SrMg(100) on strontium sulfide (100), coincidence cell 2 by r2SCAN+rVV10 (remark: this method failed a lab check: work of separation) => work of separation 0.732 J/m²
molybdenum disilicide (001) on potassium chloride (100) by r2SCAN+rVV10 (remark: this method failed a lab check: work of separation) => work of separation 0.321 J/m²
boron arsenate (100) on Ca<sub>4</sub>Sb<sub>2</sub>O(001) by r2SCAN+rVV10 => work of separation 0.713 J/m², shortest distance across 2.06 Å, interface dipole 0.576 eV
Fm-3m CdF2(111) on Fm-3m Cs2SnCl6(111) by r2SCAN+rVV10 => work of separation 0.356 J/m², shortest distance across 3.17 Å, interface dipole 0.974 eV
Fm-3m TiC(100) on Pmmn RuB2(100) by r2SCAN+rVV10 => work of separation 3.40 J/m², shortest distance across 1.60 Å, contact potential -0.520 eV
I41/amd LuPO4(100) on R-3m RbYS2(0001) by r2SCAN+rVV10 => work of separation 0.183 J/m², shortest distance across 3.01 Å, interface dipole 0.559 eV
P-6m2 WC(11-20) on P42/mnm SnO2(101), fit 2 by r2SCAN+rVV10 (remark: this method failed a lab check: work of separation) => work of separation 3.33 J/m²
copper(100) on Pd<sub>7</sub>Se<sub>4</sub>(010) by r2SCAN+rVV10 => work of separation 2.64 J/m², shortest distance across 2.48 Å, contact potential -0.390 eV
gallium antimonide (111)A on magnesium stannide (111), coincidence cell 2 by r2SCAN+rVV10 => work of separation 0.942 J/m², shortest distance across 2.84 Å, interface dipole 0.701 eV
Pnma YAlO3(001) on Ia-3 Y2O3(110) by r2SCAN+rVV10 => work of separation 2.13 J/m², shortest distance across 2.16 Å, interface dipole 2.14 eV
P42/mnm RuO2(101) on P63/mmc WSe2(0001) by r2SCAN+rVV10 (remark: this method failed a lab check: work of separation) => work of separation 0.461 J/m²
Au(001) on BaO-ended BaZrO3(001) (cubic perovskite structure) by r2SCAN+rVV10 (remark: this method failed a lab check: a work of adhesion's change between two substrates) => work of separation 0.900 J/m², work of adhesion (at most twice the metal's surface energy) 0.902 J/m², contact angle 111 degrees
sodium bromide (100) on thallium bismuth sulfide (0001), coincidence cell 2 by r2SCAN+rVV10 => work of separation 0.162 J/m², shortest distance across 3.18 Å, interface dipole -0.183 eV
Y<sub>5</sub>Ge<sub>3</sub>(0001) on titanium digermanide (001) by r2SCAN+rVV10 => work of separation 2.64 J/m², shortest distance across 2.45 Å, contact potential -1.68 eV
magnesium scandium sulfide (100) on barium carbonate (101) by r2SCAN+rVV10 => work of separation 0.869 J/m², shortest distance across 2.05 Å, interface dipole 2.22 eV
copper(111) on ruthenium(10-10) by r2SCAN+rVV10 => work of separation 3.97 J/m², shortest distance across 2.40 Å, contact potential -0.0610 eV
Ba<sub>2</sub>HfS<sub>4</sub>(110) on Ba<sub>2</sub>ZrS<sub>4</sub>(110), coincidence cell 2 by r2SCAN+rVV10 => work of separation 1.29 J/m², shortest distance across 2.47 Å, interface dipole 0.0478 eV
strontium titanate (100) on magnesium oxide (100) by r2SCAN+rVV10 => work of separation 0.751 J/m², shortest distance across 1.93 Å, interface dipole 0.407 eV
Ti<sub>5</sub>Si<sub>4</sub>(001) on rubidium chloride (100) by r2SCAN+rVV10 (remark: this method failed a lab check: work of separation) => work of separation 0.878 J/m²
ruthenium dioxide (100) on zinc antimonate (100), coincidence cell 3 by r2SCAN+rVV10 (remark: this method failed a lab check: work of separation) => work of separation 0.856 J/m²
tungsten mononitride (0001) on indium fluoride (01-12) by r2SCAN+rVV10 (remark: this method failed a lab check: work of separation) => work of separation 2.39 J/m²
tungsten carbide (10-10) on molybdenum mononitride (10-10) by r2SCAN+rVV10 => work of separation 4.33 J/m², shortest distance across 2.02 Å, contact potential 1.11 eV
magnesium oxide (100) on SrAu<sub>2</sub>O<sub>4</sub>(101) by r2SCAN+rVV10 => work of separation 0.815 J/m², shortest distance across 2.05 Å, interface dipole -0.0382 eV
strontium titanate (110) on barium zinc fluoride (110) by r2SCAN+rVV10 => work of separation 1.23 J/m², shortest distance across 1.96 Å, interface dipole 0.143 eV
magnesium fluoride (100) on yttrium orthoferrite (001) by r2SCAN+rVV10 => work of separation 1.94 J/m², shortest distance across 2.02 Å, interface dipole 1.36 eV
magnesium oxide (100) on ruthenium monosilicide (100) by r2SCAN+rVV10 => work of separation 0.879 J/m², shortest distance across 1.86 Å, interface dipole -1.92 eV
strontium oxide (100) on Sr<sub>2</sub>PdO<sub>3</sub>(101) by r2SCAN+rVV10 => work of separation 0.870 J/m², shortest distance across 2.43 Å, interface dipole 0.766 eV
Fm-3m LiCl(100) on Pa-3 PtP2(100) by r2SCAN+rVV10 => work of separation 0.261 J/m², shortest distance across 2.90 Å, interface dipole -0.436 eV
PdCoO<sub>2</sub>(01-12) on tungsten disilicide (101) by r2SCAN+rVV10 => work of separation 2.41 J/m², shortest distance across 1.70 Å, contact potential -0.148 eV
beryllium oxide (10-10) on LaCuO<sub>2</sub>(01-12) by r2SCAN+rVV10 => work of separation 0.988 J/m², shortest distance across 1.61 Å, interface dipole 0.648 eV
indium phosphide (110) on Bi<sub>2</sub>Al<sub>4</sub>O<sub>9</sub>(100) by r2SCAN+rVV10 => work of separation 0.649 J/m², shortest distance across 2.06 Å, interface dipole 1.60 eV
Fm-3m Ir(111) on Cmcm Fe3Al2Si4(010) by r2SCAN+rVV10 => work of separation 4.79 J/m², shortest distance across 2.34 Å, contact potential 0.501 eV